Calculated properties

Compound  Symmetry  System  measured  Functional  Result
apatite-type Ba₅Os₃O₁₅Cl  -  -  -  r²SCAN  absolute difference between majority- and minority-spin VBM energies 1.23 eV; absolute difference between majority- and minority-spin CBM energies 0.03 eV
Na₃LiTi₂Se₆  C2/m  -  -  HSE06  calculated minimum direct band gap 1.64 eV; bandgap calculated with spin–orbit coupling (SOC) 1.23 eV; calculated minimum direct band gap with spin-orbit coupling 1.51 eV
Fr₂CaI₂Cl₂  I4/mmm  -  -  r²SCAN shifted to the HSE06 gap + SOC  energy at which direct absorption first reaches 1 per micrometre 4.95 eV; calculated absorption onset energy minus bandgap 0.10 eV; energy at which direct absorption first reaches 10 per micrometre 5.44 eV; direct absorption coefficient at 589 nm 0.00 per μm; ideal solar cell efficiency for a 0.5 μm thick absorber with direct absorption only 0.0 %
Mg₄Cu₃  I4/mmm  -  -  r²SCAN  copper 3d density of states at the Fermi energy per eV per copper atom 0.056
Y₂SbS  R3̄m  121Sb Mössbauer parameters  -  r²SCAN+rVV10  Sb Mössbauer shift δ (w.r.t. InSb) 1.63 mm/s; Mössbauer quadrupole coupling of antimony -1.14 mm/s; zz component of the Sb electric-field-gradient tensor in its principal axis system 2.60 ×10²¹ V/m²; electric field gradient asymmetry η at the antimony nucleus 0.00
La₂GaAl₇  P4mm  -  -  r²SCAN  bare Drude plasma energy 4.79 eV; unscreened plasma energy (minimum over polarisation directions) 4.58 eV; lowest-energy plasmon 13.47 eV; −Re(ε)/Im(ε) at a wavelength of 633 nm 0.16; opaque-surface solar absorptance α_sol 36 %; daylight transmittance of a 10 nm film 19 %
LuAlO₃  Imma  -  LuAlO3 (perovskite, Pnma): density = 8.34 g/cm³ (single crystal)  r²SCAN  energy above the ground-state hull 57 meV per atom; cohesive energy 6.85 eV per atom; mass per unit volume 8.37 g/cm^3
Ta₆NiRh  Pm3̄  -  -  r²SCAN  Ta 5d PDOS per atom integrated over occupied states 4.0; DOS-weighted average of E − EF over occupied Ta 5d states -2.41 eV; Ni 3d PDOS per atom integrated over occupied states 8.7; DOS-weighted average of E − EF over occupied Ni 3d states -2.28 eV; Rh 4d PDOS per atom integrated over occupied states 8.1; DOS-weighted average of E − EF over occupied Rh 4d states -3.47 eV